Calculated properties

formula & space group & case & theory & result \\
\hline
Ba₄CoNbO₈ & Cmmm, No. 65 & - & r2SCAN & mean atomic volume 15.8 Å3/atom \\
thortveitite-type In₂Si₂O₇ & - & - & HSE06 & calculated energy gap 4.77 eV \\
Sr₃AsN & Pm3̄m, No. 221 & - & r2SCAN+rVV10 & mean atomic volume 26.0 Å3/atom \\
Ir₃Si₄ & Pnma, No. 62 & (201) surface & r2SCAN & surface energy 1.84 J m-2 \\
PrAsO₃ & P2₁/c, No. 14 & - & r2SCAN+rVV10 & bulk elastic modulus 92 GPa \\
CrNi₆Zn & P4/mmm, No. 123 & - & r2SCAN & largest site-resolved magnetic moment 2.33 μ_B; saturation magnetization 0.08 T; spin polarization ratio at the Fermi energy (absolute value) 87 %; energy of the lowest non-ferromagnetic order relative to the ferromagnetic state 12 meV per magnetic atom \\
Fe₅Co₆Al & Immm, No. 71 & - & r2SCAN & square root of the Fermi-surface average of v_F² 9.04 10⁵ m/s; intraband plasma frequency for a-axis polarisation 6.08 eV; ωp (E ∥ b) 5.93 eV; plasma frequency ωp along c 5.79 eV \\
La₃SnO₆ & R3̄, No. 148 & Na-for-La substitution & the study of a defect (r2SCAN, against HSE06's band edges) & formation energy of the defect with the Fermi level at mid-gap, under growth conditions that favour it -0.67 eV; defect formation energy E_f (most stable site, EF at mid-gap, growth conditions favoring the defect) -0.67 eV \\
Ag₂InAlSe₄ & I4̄, No. 82 & (101) surface & r2SCAN & surface energy 0.35 J m-2 \\
ScZr3N & Pmn21 & - & r2SCAN & ρ_calc 5.68 g/cm^3; formation energy with respect to competing phases 63 meV/atom; cohesive energy (E_coh) 5.99 eV atom⁻¹; electronic density of states at the Fermi level N(EF) 0.65 per eV per atom \\
La₂Pt₄In₃ & Cmce, No. 64 & - & r2SCAN & net spin moment 0.00 μB/atom \\
Cu3Au-type ZrIr₃ & - & (111) surface & RPBE & energy of oxygen adsorption with the revised Perdew–Burke–Ernzerhof (RPBE) functional -0.34 eV; energy of nitrogen adsorption with the revised Perdew–Burke–Ernzerhof (RPBE) functional -1.29 eV; RPBE adsorption energy difference E_ads(N) − E_ads(O) -0.949 eV \\
HgCd₃Pb₂ & R3̄m, No. 166 & (101̄4) surface & r2SCAN & surface energy 0.38 J m-2 \\
ZrCo7Pd24 & Pm-3m & (111) surface & r2SCAN & surface energy 1.56 J m-2 \\
Cu2Au & Cmcm & (131) surface & r2SCAN & adsorption energy of intact H₂O (r²SCAN) -0.37 eV \\
Mo₂Pd₃ & I4/mmm, No. 139 & (001) surface & r2SCAN & Ead of O using r²SCAN 1.323 eV; OOH adsorption energy (r2SCAN) 3.38 eV; r2SCAN adsorption energy of O relative to that of OOH -2.06 eV \\